Calculated properties

Task: estimate the PET-MAD-S 1.6 (machine-learned potential) result for Sn3Sb2Se6 (space group P-31m, no. 162).
Answer: frequency of the lowest Γ-point optical mode (negative values denote imaginary frequencies) -60.11 cm^-1

Q: What does HSE06+D3(BJ) give for C13H9NSe (space group P212121)?
A: The frequency of the lowest Γ-point optical mode (negative values denote imaginary frequencies) is 18.64 cm^-1.

Q: What does HSE give for GdSc2ZnN (space group P4/mmm)?
A: The frequency of the lowest Γ-point optical mode (negative values denote imaginary frequencies) is 89.31 cm^-1.

Task: estimate the GFN1-xTB (tight binding) result for In5AlP5Bi (space group P3m1, no. 156).
Answer: frequency of the lowest Γ-point optical mode (negative values denote imaginary frequencies) 15.35 cm^-1

Task: estimate the MACE-MPA-0 (machine-learned potential) result for In5NAs2Sb2 (space group R3m, no. 160).
Answer: frequency of the lowest Γ-point optical mode (negative values denote imaginary frequencies) 22.33 cm^-1

Q: What does GGA-PBEsol give for SrPtSn3 (space group I4mm)?
A: The frequency of the lowest Γ-point optical mode (negative values denote imaginary frequencies) is 53.04 cm^-1.

Task: estimate the PET-OMAD-S (machine-learned potential) result for ordered Sn0.1Ge0.3Si0.6 (space group I-4m2, no. 119).
Answer: frequency of the lowest Γ-point optical mode (negative values denote imaginary frequencies) 57.97 cm^-1

Q: What does GGA-PBEsol give for ordered Rb0.5K2.5P (space group P3m1, no. 156)?
A: The frequency of the lowest Γ-point optical mode (negative values denote imaginary frequencies) is 51.49 cm^-1.